First-principles data

Ba5Sb4Te3 in P-3m1, no. 164 by r2SCAN+rVV10 => net magnetic moment μ 0.00 μB/atom